SnPbSeTe in P4/nmm (-1.5% biaxial strain in the (001) plane) was studied in rev-vdW-DF2, where its reflectance at 589 nm equals 64.08 %, its refractive index at 193 nm equals 1.293 and its extinction coefficient at 193 nm equals 1.729. Co2Pt in Cmcm (spins up-up-down-down) was studied in mBEEF, where its net moment equals 0.00 μB/atom. Au2 Sb1 Tl1 in P4/mmm was studied in SevenNet-l3i5 (machine-learned potential) (remark: without LO-TO splitting), where its top optical phonon equals 102 cm-1. ordered Hf<sub>0.5</sub>Zr<sub>0.5</sub>Ag<sub>4</sub> in C2/m (uniaxial [100] strain of +3.6%) was studied in PET-OMAD-S (machine-learned potential), where its volume equals 17.7 Å³/atom. Within LAK, K1 Sb1 Sr1 in P4/nmm (remark: doubtful) is found to have a hole mass (harmonic mean over directions) of 1.534 m_e. Ga1 Mg1 O4 V1 in Imma was studied in LDA+U, where its density of states within about 0.4 eV of the Fermi level equals 0.239 states/eV per atom, its spin polarisation near the Fermi level equals 100 % and its largest spin moment on one atom equals 1.842 μB. Within TASK, ordered Ga<sub>0.625</sub>Al<sub>0.375</sub>Se<sub>0.625</sub>S<sub>0.375</sub> in P3m1 is found to have a hole mass (harmonic mean over directions) of 0.914 m_e. Within HSE06, Ni1 Pt2 Si3 Ti3 in Cc is found to have a density of 7.902 g/cm³, a mean distance to the nearest neighbour of 2.439 Å, a lattice constant a of 7.032 Å, a lattice constant b of 12.19 Å, a lattice constant c of 7.034 Å and a β of the conventional cell of 109.4 °. ordered TaMo<sub>0.5</sub>W<sub>0.5</sub>PtAl<sub>5</sub> in Fmm2 (under 5 GPa) was studied in vdW-DF2, where its density of states within about 0.4 eV of the Fermi level equals 0.441 states/eV per atom. Within MS0, Cd3Mg4SSe6 in Cm is found to have a computed band gap of 2.17 eV. Within r2SCAN, Au1 Bi2 Ni9 in P4/mmm (with the lattice vectors of Ni<sub>9</sub>AuSn<sub>2</sub>) is found to have a density of states within about 0.4 eV of the Fermi level of 0.839 states/eV per atom, a spin polarisation near the Fermi level of -32.57 % and a largest spin moment on one atom of 0.642 μB. Within r2SCAN, Co2 Cu2 Ni1 in P-1 is found to have a volume of 11.0 Å³/atom. Au4 Cd3 Sr1 in P3m1 was studied in HISS, where its computed band gap equals 0.00 eV. Within HSE06, HfZrPtCo in F-43m is found to have an energy of formation of -0.78 eV/atom. Ca3 Ni1 O6 Ti1 in R-3c was studied in r2SCAN, where its largest spin moment on one atom equals 1.609 μB. Hf3 Mg1 Pt2 in P4/mmm was studied in MS-PBEl, where its energy of formation equals -0.64 eV/atom.